Task: estimate the r2SCAN+rVV10 result for an Sc_Al + V_N complex at the (10-10)-plane 180° domain wall in wurtzite AlN (zigzag-type IDB*, q = +1, defect coordinates (0.333, 0.667, 0) and (-0.333, 0.333, 0) referred to the non-polar parent structure, defect coverage of one per 185 Å² of wall, planar wall displacement) (remark: not checked against measurements).
Answer: clean-wall barrier for an equal wall area 6.034 eV

Q: What does r2SCAN on r2SCAN+rVV10 geometries give for substitutional Gd on the Hf site with a paired O vacancy at the 180° domain boundary on the (010) plane in polar Pca2₁ HfO<sub>2</sub> (tetragonal mode preserved across the wall, polar layers in registry, charge state +1, defect pair at (0, 0, 0) and (0.25, -0.25, -0.25) in the nonpolar parent cell, 3-fold coordinated O site, one pair per 53 Å² of wall, wall motion with O remaining inside its cation tetrahedron) (remark: not checked against measurements)?
A: The clean-wall barrier for an equal wall area is 0.282 eV.

Q: What does LDA on r2SCAN+rVV10 geometries give for 180° domain wall on (010) in ferroelectric orthorhombic Pca2_1 HfO<sub>2</sub> with Al substituted for Hf at the wall (with the tetragonal pattern reversed and the polar layers in register, which is locally Pbca, at -2% biaxial strain across the polar axis, charge -1, defect at (0, 0, 0) of the non-polar parent's cell, one defect per 52 Å² of wall, wall moving with oxygen crossing the cation plane) (remark: not checked against measurements)?
A: The clean-wall barrier for an equal wall area is 0.775 eV.

Task: estimate the r2SCAN on r2SCAN+rVV10 geometries result for Sc in place of Ti at the head-to-tail 90° domain wall on (101) in tetragonal PbTiO3 (charge -1, defect at (0.5, 0.5, 0.5) of the non-polar parent's cell, one defect per 89 Å² of wall) (remark: not checked against measurements; a lower bound).
Answer: clean-wall barrier for an equal wall area 0.047 eV